Computed values

## La2Ta3NbRu6 in I4mm, No. 107
BEEF-vdW results
remark: doubtful: the cell and its end members may not have kept one structure
energy of mixing from LaNb2Ru3 and LaTa2Ru3 in the P4/mmm structure: -0.182 meV/atom